First-principles data

crystal  system  method  remark  domain-wall propagation barrier in the absence of the defect, at equal wall area [eV]
Sc_Ga–O_N complex at the 180° domain wall lying in the (10-10) plane of wurtzite GaN  zigzag inversion domain boundary (IDB*), charge state q = +1, defect at fractional coordinates (0.333, 0.667, 0) and (-0.333, 0.333, 0) of the non-polar parent cell, one defect per 99 Å² of wall, planar wall motion  r2SCAN on r2SCAN+rVV10 geometries  not checked against measurements  3.418